Computed values

Formula, Case, Functional, Remark, Result
clean Si(100)-p(2×2) surface with asymmetric dimers, "surface Si atom (bonded to 3 Si, and to N of the adsorbate; 0.3 Å below the adsorbate-free surface's top heavy atom; one of 2 alike) beside intact adsorbed Al(NMe2)3, adsorbate coverage of 0.85 per nm²", PBEsol ΔSCF on r²SCAN+rVV10 geometries, "its lab check passed, but had no case like this", "core-level Si 2p3/2 binding energy (from the vacuum level of the adsorbate-free surface, calibrated to one measured line) 104.87 eV; core-level Si 2p3/2 binding-energy shift (relative to the substrate's own line) 0.53 eV"
a-SiO2 (4.1 OH/nm²), "surface Si atom (bonded to 3 O, and to F of the adsorbate; 1.2 Å below the adsorbate-free surface's top heavy atom) beside reacted BF3 (split into BF2 (on O) and F (on Si)), adsorbate coverage of 0.69 per nm²", HSE06 ΔSCF on r²SCAN+rVV10 geometries, "its lab check passed, but had no case like this; one small patch, and a learned potential made the glass; the surface is metastable, as it has a lower form; other products may be lower", "core-level Si 2p3/2 binding energy (from the vacuum level of the adsorbate-free surface, calibrated to one measured line) 109.71 eV; core-level Si 2p3/2 binding-energy shift (relative to the substrate's own line) 0.79 eV"
bare β-Si3N4(0001), "surface Si atom (bonded to 3 N, and to C of the adsorbate; 0.2 Å below the adsorbate-free surface's top heavy atom) beside intact adsorbed InMe3, coverage 0.67 per nm²", HSE06 ΔSCF on r²SCAN+rVV10 geometries, "its lab check passed, but had no case like this; the surface is metastable, as it has a lower form; partly dissociated, with a bond stretched by over 18%; at best metastable, as a reacted form is lower", "core-level Si 2p3/2 binding energy (from the vacuum level of the adsorbate-free surface, calibrated to one measured line) 106.07 eV; core-level Si 2p3/2 binding-energy shift (relative to the substrate's own line) -0.74 eV"
pristine CoSi2(111) terminated by a complete Si–Co–Si triple layer, "surface Si atom (bonded to 3 Co and 3 Si, and to Cl and Ta of the adsorbate; level with the adsorbate-free surface's top heavy atom; one of 2 alike) beside intact adsorbed TaCl5, adsorbate coverage of 0.91 per nm²", r²SCAN ΔSCF on r²SCAN+rVV10 geometries, "its lab check passed, but had no case like this; at best metastable, as a reacted form is lower", "core-level Si 2p3/2 binding energy (from the Fermi level, calibrated to one measured line) 99.61 eV; core-level Si 2p3/2 binding-energy shift (relative to the substrate's own line) 0.23 eV; initial-state part of the Si 2p3/2 shift (relative to the substrate's own line) 0.25 eV; final-state (screening) part of the Si 2p3/2 shift (relative to the substrate's own line) -0.02 eV"